DFT-r2SCAN gives Cs2Hg2ZnSiSe6 in C2/c a bulk elastic modulus of 26 GPa.
r²SCAN+U predicts that CaNi2O3(O2) in Pmmn has a shear modulus μ of 39 GPa and a tensile modulus of 104 GPa.
DFT-r2SCAN gives the (11-21) face of Al2Ga3La3O14Sn in P321 a surface formation energy of 1.18 J/m^2.
DFT-r2SCAN predicts that Be2VN3 in Cmc21 has a heat of formation of -1.08 eV per atom.
r²SCAN+rVV10 gives silver tantalum telluride (Ag3TaTe4) in P-43m a mass density of 6.55 g/cm^3, a signed distance to the hull of all other phases (positive above) of 0 meV per atom and an E_coh of 3.70 eV per atom.
DFT-r2SCAN gives As4Ga2MgSi in I-42m a mass density of 4.41 g/cm^3, a signed distance to the hull of all other phases (positive above) of 14 meV per atom and an E_coh of 3.37 eV per atom.
DFT-r2SCAN predicts that palladium silicide (Pd3Si2) in P2_1/m has a magnetization M of 0.00 μ_B/atom.
DFT-r2SCAN gives intermetallic BaSrAg4 in P6/mmm a heat of formation of -0.28 eV per atom.
r²SCAN+rVV10 gives Ga2Te3 in I-42d a bulk elastic modulus of 35 GPa.
DFT-r2SCAN predicts that Cu3NiPd2O6 in I4122 has a heat of formation of -0.78 eV per atom.
DFT-r2SCAN predicts that the (332) face of Au3Ge2P6Si3 in I-43m (remark: may be polar) has a surface formation energy of 0.92 J/m^2.
r²SCAN+U gives CdZnNi2Pt2O8 in C2221 (temperature: 300, grain: 50) (remark: without scattering by spins) a largest eigenvalue of κ_lat (r2SCAN+U, phonon BTE, T = 300 K) of 12.83 W m-1 K-1, a r2SCAN+U BTE mean phonon thermal conductivity at room temperature neglecting phonon-isotope scattering of 12.62 W m-1 K-1, a r2SCAN+U phonon thermal conductivity in the a direction at room temperature from Boltzmann transport theory of 12.65 W m-1 K-1, a r2SCAN+U phonon thermal conductivity in the b direction at room temperature from the Boltzmann transport equation of 11.89 W m-1 K-1 and a phonon thermal conductivity in the c direction at room temperature from the BTE with r2SCAN+U force constants of 12.83 W m-1 K-1.
DFT-HSE06 predicts that NOTa in Pbca (wavelength: 193) has a HSE06 refractive index at 193 nm of 2.23 and a HSE06 birefringence at 193 nm of 0.301.
DFT-r2SCAN predicts that the (102) surface of Fe3Rh in I4/mmm has a workfunction of 4.06 eV.
Ziman's formula (on r²SCAN's electron-phonon coupling, with PBEsol's spin-orbit correction) predicts that intermetallic Zr2Sn in P6_3/mmc (spin-orbit: if heavy) has a d ln ρ_e-ph/dT at room temperature (r2SCAN, SOC-corrected where applicable) of 0.359 % per K.
r²SCAN+U predicts that the (100) face of copper tantalum oxide (Cu3Ta7O19) in P2_1/m has a surface formation energy of 1.23 J/m^2.
r²SCAN+rVV10 gives S2Sb2Se in Pnma a V/N of 25.4 Å³/atom.
DFT-r2SCAN gives intermetallic FeNi2Pt in Cmcm a magnetization M of 1.30 μ_B/atom.
DFT-r2SCAN gives PbMoO4 in I41/amd a bulk elastic modulus of 70 GPa. As measured, PbMoO4 (wulfenite, I41/a) has a bulk modulus of 70.8 GPa (single crystal, 298 K, adiabatic).
DFT-r2SCAN gives iron aluminum boride (Fe3Al2B2) in P2/m a shear modulus μ of 136 GPa and a tensile modulus of 327 GPa.
DFT-r2SCAN gives mercury titanium oxide (HgTiO3) in R3c a shear modulus μ of 62 GPa and a tensile modulus of 164 GPa.
DFT-HSE06 predicts that yttrium titanium ruthenium oxide (YTiRuO6) in C2/m has a calculated direct band gap of 2.73 eV and a calculated energy gap including spin-orbit interaction of 2.68 eV.
DFT-r2SCAN predicts that hafnium zirconium carbide (Hf14Zr2C9) in P3m1 has a mass density of 11.75 g/cm^3, a signed distance to the hull of all other phases (positive above) of 42 meV per atom, an E_coh of 7.60 eV per atom and a DOS(E_F) of 0.47 per eV per atom.
r²SCAN+rVV10 predicts that the (100) face of titanium nickel antimonide (TiNiSb) in F-43m has a surface formation energy of 1.61 J/m^2.